HoZnSn2 (P4/nmm) by DFT-r2SCAN → formation energy -0.47 eV per atom
C₈H₁₂BClN₄Se₂Zn (P1̄, triclinic) by r2SCAN+rVV10 → quadrupole coupling size (B) 1.39 MHz, highest NQR line (B) 0.758 MHz, field gradient Vzz (Cl) 12.0 ×10²¹ V/m², field gradient's asymmetry (Cl) 0.04, quadrupole coupling size (Cl) 23.7 MHz, highest NQR line (Cl) 11.9 MHz
NaAl11O17 (R3m) by r2SCAN + spin-orbit coupling → valence spin splitting 0.00 meV, conduction spin splitting 0.00 meV
LaPd7As2 (I4/mmm) by DFT-r2SCAN → field gradient Vzz (La) -3.94 ×10²¹ V/m², field gradient's asymmetry (La) 0.00, quadrupole coupling size (La) 19.6 MHz, highest NQR line (La) 4.20 MHz, field gradient Vzz (As) 3.59 ×10²¹ V/m², field gradient's asymmetry (As) 0.00
C₁₀H₁₂CoN₂O₈S₂ (C2/c, monoclinic) by DFT-HSE06 → calculated band gap 4.14 eV
CaInSn (P6₃/mmc, hexagonal) by DFT-r2SCAN → states at the Fermi level per eV per atom of its element (Ca 3d) 0.091, states at the Fermi level per eV per atom of its element (In 5s) 0.047, states at the Fermi level per eV per atom of its element (In 5p) 0.051, states at the Fermi level per eV per atom of its element (Sn 5s) 0.018, states at the Fermi level per eV per atom of its element (Sn 5p) 0.072
Y₃Ni₆Al₂ (Im3̄m, cubic) by DFT-r2SCAN → reflectance (450 nm) 51 %, reflectance (550 nm) 64 %, reflectance (633 nm) 69 %, reflectance (650 nm) 69 %
CrPd₂Pt (P4/mmm, tetragonal) by DFT-r2SCAN → quadrupole coupling size (Pd) 60.1 MHz, highest NQR line (Pd) 17.0 MHz
Ba₆Ag₂O (P2₁/c, monoclinic) by DFT-r2SCAN → elastic constant (C11) 30.1 GPa, elastic constant (C12) 11.3 GPa, elastic constant (C13) 12.1 GPa, elastic constant (C22) 27.0 GPa, elastic constant (C23) 14.4 GPa, elastic constant (C33) 24.3 GPa
AgAu₆Ga (Amm2, orthorhombic) by DFT-r2SCAN → mean Bader basin volume (Ag) 15.5 Å³, mean Bader basin volume (Au) 18.2 Å³, mean Bader basin volume (Ga) 13.6 Å³
C7H8CuIN2O (P-1) by r2SCAN+rVV10 shifted to the HSE06 gap → onset of direct absorption at 1 per μm 2.84 eV, calculated onset above band gap 0.04 eV, onset of direct absorption at 10 per μm 3.24 eV, direct absorption at 589 nm 0.00 per μm, efficiency of an ideal solar cell 0.5 μm thick by direct absorption 6.4 %
Sc₄Au₃Zn (R3̄m, rhombohedral) by DFT-r2SCAN → states at Fermi level with spin-orbit coupling 0.63 per eV per atom
TaBS (R-3m) by r2SCAN+rVV10 → elastic constant (C11) 327 GPa, elastic constant (C12) 76.6 GPa, elastic constant (C13) 18.0 GPa, elastic constant (C33) 79.1 GPa, elastic constant (C44) 18.4 GPa, elastic constant (C14) 1.6 GPa
La4Ag2ZnAl (R-3m) by DFT-r2SCAN (remark: metallic, and in good metals electrons carry most of the heat) → bulk over shear modulus 3.09, longitudinal sound speed 3.36 km/s, transverse sound speed 1.60 km/s, mean sound speed 1.79 km/s, Debye temperature 177 K, minimum lattice thermal conductivity 0.40 W/(m K)
Cs₂BaHgF₆ (Fm3̄m, cubic) by DFT-HSE06 → calculated band gap 5.17 eV
YSc4Zr (Amm2) by DFT-r2SCAN → formation energy 0.04 eV per atom
Hf5CuPb3 (P63/mcm) by DFT-r2SCAN → reflectance (450 nm) 47 %, reflectance (550 nm) 49 %, reflectance (633 nm) 47 %, reflectance (650 nm) 47 %
Co₂Ni₃Pt₄ (C2/m, monoclinic) by DFT-r2SCAN → net magnetic moment 0.89 μB per atom
Co₅RhTe₁₂ (C2/m, monoclinic) by r2SCAN+rVV10 → states at Fermi level with spin-orbit coupling 0.46 per eV per atom
BaSrCoO₄ (P2₁/m, monoclinic) by r2SCAN+U shifted to the HSE06 gap → refractive index at long wavelengths 1.96, electronic permittivity 3.83, refractive index at 589 nm 2.04, birefringence at long wavelengths 0.062, birefringence at 589 nm 0.070, Abbe number 14
LaBi₃Ti₃O₁₂ (Pc, monoclinic) by r2SCAN shifted to the HSE06 gap → refractive index at long wavelengths 2.33, electronic permittivity 5.42, refractive index at 589 nm 2.40, birefringence at long wavelengths 0.035, birefringence at 589 nm 0.044, Abbe number 24
RuIrPd2 (R3m) by DFT-r2SCAN → nearest neighbours (Ru–Ir) 2.60 Å, nearest neighbours (Ru–Pd) 2.71 Å, nearest neighbours (Pd–Pd) 2.74 Å
RaAl₄ (I4/mmm, tetragonal) by DFT-r2SCAN → nearest neighbours (Al–Al) 2.75 Å, nearest neighbours (Ra–Al) 3.57 Å
BaCuF₄ (I4/mcm, tetragonal) by r2SCAN+U → calculated band gap 3.61 eV